Simulation summary

Mn2 Ru1 Ti3 [P4/mmm] by r2SCAN => site moments (Mn) 2.09 μB, site moments (Ru) 0.16 μB
Cr1 Fe2 Pd6 [Fmmm] by r2SCAN => site moments (Cr) -3.21 μB, site moments (Fe) 3.46 μB
Eu6 O12 Re1 [R$\bar{3}$] by r2SCAN => site moments (Eu) 6.05 μB, site moments (Re) 0.06 μB
Co3Si [Pmmn] by r2SCAN => site moments (Si) -0.07 μB